{"formula": "AlN", "case": "C–O complex (CN–ON), charge +1, spin 1/2, about C1 symmetry, nucleus: Al with 3 N at 1.87 to 1.91 Å and 1 C at 1.95 Å, 1.95 Å from the atom with the most spin", "xc": "DD-PBE0 on HSE06 geometries", "quadrupole coupling constant C_Q(²⁷Al) [MHz]": 3.66, "spin density integrated over the atom's Voronoi cell [electrons]": 0.027}